Simulation summary

Formula  Space group  Case  Theory  Result  experimental value
tetragonal Al4 Ba2 Ga3 In1 Sr2  I4mm  -  DFT-r2SCAN  cell length a 6.385 Å; length of lattice vector c 16.15 Å; mass density 4.448 g/cc; mean nearest-neighbour distance 2.944 Å; shortest In nearest-neighbour distance 2.874 Å; distance from indium to the furthest atom in its first coordination sphere 2.874 Å  -
monoclinic As1 P1 Pd1 Rb2  P2_1/m  -  DFT-r2SCAN  cell length a 6.687 Å; b lattice parameter 6.118 Å; length of lattice vector c 7.979 Å; mass density 4.254 g/cc; mean nearest-neighbour distance 2.774 Å; conventional-cell β 113.6 degrees  -
Al5P3As2  R3m  -2.4% biaxial strain in the (0001) plane  DFT-r2SCAN  cell length a 3.832 Å; length of lattice vector c 48.69 Å; mass density 3.038 g/cc; mean nearest-neighbour distance 2.364 Å; shortest As nearest-neighbour distance 2.393 Å; distance from arsenic to the furthest atom in its first coordination sphere 2.446 Å  -
trigonal Cs1 K1 Na1 Sb1  P-3m1  -  DFT-HSE06  cell length a 5.700 Å; length of lattice vector c 11.97 Å; mass density 3.123 g/cc; mean nearest-neighbour distance 3.533 Å; shortest Cs nearest-neighbour distance 3.858 Å; distance from cesium to the furthest atom in its first coordination sphere 4.423 Å  -
tetragonal As4 Ge2 Hg1 Mg1  I-4  +1.2% uniaxial deformation along [001]  DFT-r2SCAN  cell length a 5.938 Å; length of lattice vector c 11.37 Å; mass density 5.547 g/cc; mean nearest-neighbour distance 2.492 Å; shortest As nearest-neighbour distance 2.446 Å; distance from arsenic to the furthest atom in its first coordination sphere 2.654 Å  -
HfZrAsP  P-6m2  -  DFT-r2SCAN  cell length a 3.736 Å; length of lattice vector c 12.63 Å; mass density 8.169 g/cc; mean nearest-neighbour distance 2.624 Å  -
tetragonal Ge1 O8 Zr3  I-42m  -  DFT-r2SCAN  cell length a 5.015 Å; length of lattice vector c 10.49 Å; mass density 5.968 g/cc; mean nearest-neighbour distance 1.944 Å; shortest O nearest-neighbour distance 1.776 Å; distance from oxygen to the furthest atom in its first coordination sphere 2.179 Å  a = 5.005, c = 10.55 Å (neutron diffraction)
tetragonal O4 Si1 Sn1  I-4  biaxial ε_∥ = +3%, (001) plane  DFT-HSE06  cell length a 5.475 Å; length of lattice vector c 7.655 Å; mass density 3.051 g/cc; mean nearest-neighbour distance 1.672 Å; shortest O nearest-neighbour distance 1.622 Å; distance from oxygen to the furthest atom in its first coordination sphere 1.622 Å  -